Within r2SCAN with HSE06's shift, melt-quenched amorphous Al2O3-P2O5-SiO2-B2O3 (molar ratio 24.8:20:40:15.2) (remark: a learned potential made the glass) is found to have a computed Tauc gap of 7.35 eV and a refractive index at 633 nm of 1.500. amorphous Si90Sr10 oxynitride with 19% N was studied in r2SCAN+rVV10 (remark: a learned potential made the glass), where its density equals 2.665 g/cm³, its Young's modulus equals 82.5 GPa, its mean coordination of the cations equals 4.23, its mean bond length equals 1.805 Å and its formation energy equals -2.59 eV/atom.